## RuPu [No. 221], (110) face, 11.7 Å slab
DFT (LDA) results
remark: doubtful
density of electronic states g(E) within roughly 0.2 eV on either side of the Fermi level: 2.868 states/eV per atom
spin polarization ratio near the Fermi energy: 75.71 %
highest spin moment of any atom: 4.760 Bohr magnetons

## InAgCa₂ [No. 225], (110) face, 10.5 Å slab
DFT-PBEsol results
density of electronic states g(E) within roughly 0.2 eV on either side of the Fermi level: 0.737 states/eV per atom

## Ni₂CoMo [No. 139], (100) face, 7.0 Å slab
DFT (LDA) results
density of electronic states g(E) within roughly 0.2 eV on either side of the Fermi level: 1.261 states/eV per atom

## SnNiPd [No. 189], (10-10) face, 12.2 Å slab
DFT-PBEsol results
density of electronic states g(E) within roughly 0.2 eV on either side of the Fermi level: 0.470 states/eV per atom

## La₅CS₄, thin (110)-oriented layer, approx. thickness: 13 Å, orientation: {210} (parent cubic basis), substitution: Ce for outermost La
DFT-r2SCAN results
density of electronic states g(E) within roughly 0.2 eV on either side of the Fermi level: 0.479 states/eV per atom
spin polarization ratio near the Fermi energy: 14.09 %
highest spin moment of any atom: 0.909 Bohr magnetons

## Al₄CoRhRu₂ [No. 160]
DFT-r2SCAN results
density of electronic states g(E) within roughly 0.2 eV on either side of the Fermi level: 0.350 states/eV per atom

## In₅Ag₂Sr [No. 71], (100) face, 11.0 Å slab
DFT-HSE06 results
density of electronic states g(E) within roughly 0.2 eV on either side of the Fermi level: 0.431 states/eV per atom

## Cu2SnP2 [P-3m1], (11-20) surface, 3.8 Å film
DFT-PBEsol results
density of electronic states g(E) within roughly 0.2 eV on either side of the Fermi level: 0.582 states/eV per atom

## La2Ni2Ga [P4/mbm], (100) surface, 10.8 Å film
r²SCAN+rVV10 results
density of electronic states g(E) within roughly 0.2 eV on either side of the Fermi level: 0.826 states/eV per atom

## AlMnSi [No. 129], (001) face, 11.4 Å slab
DFT-r2SCAN results
density of electronic states g(E) within roughly 0.2 eV on either side of the Fermi level: 0.414 states/eV per atom
spin polarization ratio near the Fermi energy: 20.25 %
highest spin moment of any atom: 2.382 Bohr magnetons

## In₃Te [No. 62], (001) face, 16.1 Å slab
DFT-r2SCAN results
remark: doubtful
density of electronic states g(E) within roughly 0.2 eV on either side of the Fermi level: 0.359 states/eV per atom

## SrAu4ZnIn [I-4m2], (100) surface, 3.5 Å film
HISS results
remark: doubtful
density of electronic states g(E) within roughly 0.2 eV on either side of the Fermi level: 0.289 states/eV per atom

## In₂CuPd₃ [No. 123], (110) face, 4.6 Å slab
DFT-r2SCAN results
density of electronic states g(E) within roughly 0.2 eV on either side of the Fermi level: 0.434 states/eV per atom

## Sn₄Pd₂Sb [No. 166], (0001) face, 9.5 Å slab
DFT-HSE06 results
density of electronic states g(E) within roughly 0.2 eV on either side of the Fermi level: 0.417 states/eV per atom

## La6RhCo2 [P-31m], (10-10) surface, 12.1 Å film
r²SCAN+rVV10 results
density of electronic states g(E) within roughly 0.2 eV on either side of the Fermi level: 1.043 states/eV per atom

## InNb₈ [No. 139], (100) face, 4.9 Å slab
DFT-HSE06 results
remark: doubtful
density of electronic states g(E) within roughly 0.2 eV on either side of the Fermi level: 0.630 states/eV per atom

## Zr2VC [P63/mmc], (11-20) surface, 4.8 Å film
r²SCAN+D3(BJ)-ATM results
remark: doubtful
density of electronic states g(E) within roughly 0.2 eV on either side of the Fermi level: 0.573 states/eV per atom
spin polarization ratio near the Fermi energy: 51.45 %
highest spin moment of any atom: 2.346 Bohr magnetons

## Pt₂YMg [No. 123], (110) face, 4.9 Å slab
DFT-r2SCAN results
density of electronic states g(E) within roughly 0.2 eV on either side of the Fermi level: 0.496 states/eV per atom

## PtSrSb [No. 187], (11-20) face, 6.8 Å slab
r²SCAN+SOC results
density of electronic states g(E) within roughly 0.2 eV on either side of the Fermi level: 0.773 states/eV per atom

## Ni₃Sb [No. 139], (100) face, 9.2 Å slab
DFT-PBEsol results
density of electronic states g(E) within roughly 0.2 eV on either side of the Fermi level: 1.190 states/eV per atom

## BiInS₂ [No. 12], (010) face, 9.3 Å slab
DFT-PBEsol results
density of electronic states g(E) within roughly 0.2 eV on either side of the Fermi level: 0.197 states/eV per atom

## hcp Al [P63/mmc], (10-11) surface, 10.9 Å film
r²SCAN+D3(BJ)-ATM results
density of electronic states g(E) within roughly 0.2 eV on either side of the Fermi level: 0.453 states/eV per atom

## dimolybdenum carbide, thin (11-20)-oriented layer, approx. thickness 10 Å, Ti instead of the outermost Mo
DFT-HSE06 results
density of electronic states g(E) within roughly 0.2 eV on either side of the Fermi level: 0.388 states/eV per atom
spin polarization ratio near the Fermi energy: 0.36 %
highest spin moment of any atom: 0.297 Bohr magnetons

## Sc₆Se₅S [No. 12], (010) face, 17.1 Å slab
DFT (LDA) results
density of electronic states g(E) within roughly 0.2 eV on either side of the Fermi level: 0.338 states/eV per atom